Calculated properties

HSE06+SOC run on AgCuGeSe3 (space group Cc) finished: electron effective mass along the lightest direction = 0.078 m_0, conduction-band effective mass along the heaviest axis = 0.11 m_0, density-of-states mass of conduction electrons = 0.090 m_0, electron effective density of states (Nc) at 300 K = 6.7e+17 cm^-3, hole effective mass = 0.49 m_0, minimum hole effective mass over all directions = 0.20 m_0
hybrid DFT (HSE06) run on LaPdAu3 (space group P21/m) finished: calculated band gap Eg = 0.00 eV
DFT (r2SCAN) run on Sc4NiRh2Zn (space group R-3m) finished: interband part of Im ε(ω) at a photon energy of 0.5 eV = 109, interband part of Im ε(ω) at a photon energy of 0.75 eV = 41, interband part of Im ε(ω) at a photon energy of 1 eV = 20, interband part of Im ε(ω) at a photon energy of 1.25 eV = 12, interband part of Im ε(ω) at a photon energy of 1.5 eV = 9.0, interband part of Im ε(ω) at a photon energy of 2 eV = 7.3
DFT (r2SCAN) run on Y3Pd4In2 (space group C2/m) finished: mean net atomic charge of Y from Bader analysis = 1.69 e, mean net atomic charge of Pd from Bader analysis = -1.24 e, mean net atomic charge of In from Bader analysis = -0.06 e
DFT (r2SCAN) run on Ba2Sn3 (space group Cmce) finished: Ba 5d partial density of states at the Fermi level per eV per Ba atom = 0.49, Sn 5s partial density of states at the Fermi level per eV per Sn atom = 0.058, Sn 5p partial density of states at the Fermi level per eV per Sn atom = 0.56
DFT (r2SCAN) run on Ba3Ag8 (space group Immm) finished: volume per atom = 27.7 Å^3/atom
DFT (r2SCAN) run on D03 YMg3 finished: reflectivity for light of wavelength 450 nm = 52 %, reflectivity for light of wavelength 550 nm = 62 %, reflectivity for light of wavelength 633 nm = 56 %, reflectivity for light of wavelength 650 nm = 55 %
r²SCAN+rVV10 run on C15H18INO (space group P-1) finished: density-of-states mass of conduction electrons = 9.0 m_0, electron effective density of states (Nc) at 300 K = 6.7e+20 cm^-3, splitting between the lowest and second-lowest conduction bands = 0.47 eV, hole effective mass = 5.0 m_0, density-of-states mass md* for holes = 4.5 m_0, Nv at 300 K = 2.4e+20 cm^-3